Calculated properties

[DFT (r2SCAN)] tetragonal strontium titanium trioxide, S_i diffusion, 2+ charge state: migration barrier in all three dimensions = 1.11 eV
[r²SCAN+rVV10] MoSe2 (space group P-6m2): exfoliation energy (E_exf) = 14.4 meV/Å², exfoliation energy per atom = 45 meV per atom, interlayer binding energy for an energetically more favourable stacking = 22.7 meV/Å², ionization potential (IP) of the isolated layer = 5.58 eV, monolayer EA = 4.01 eV
[hybrid DFT (HSE06)] RuGa3 (space group P42/mnm), (111) surface, ending in Ga over 2 Ga, from the bulk band edges: electron affinity χ = 3.94 eV
[hybrid DFT (HSE06)] Ge0.738Si0.262O2 (space group P42/mnm), random alloy: calculated electronic band gap E_g with SOC included = 4.42 eV, calculated E_g bowing factor = 1.77 eV
[r²SCAN+rVV10 with HSE06 band edges] AuSeO3Cl (space group P-1), S replacing O (S_O), site 2i at 0.09 0.0 0.68, in equilibrium with the phases into which the crystal would decompose: charge-state +2 formation energy (E_F at the VB maximum) = 3.97 eV, charge-state +1 formation energy (E_F at the VB maximum) = 4.01 eV, charge-state 0 formation energy (E_F at the VB maximum) = 4.59 eV
[DFT (r2SCAN)] lanthanum(III) tungstate(11-1) (space group C2/c), terminated by half a layer of O, with O, O, WO, half a layer of O and La beneath, from the bulk band edges: electron affinity χ = 4.49 eV
[r²SCAN+U+rVV10] manganese(II) hexafluoroarsenate (space group P-1): energy above the convex hull = 0.0 meV per atom, ρ_calc = 3.91 g/cm3
[r²SCAN+U] BaV2P4O14(001) (space group P-1), O-terminated, with PO beneath: surface relaxation Δz of the outer O atoms (relative to the slab center, outward positive) = -0.01 Å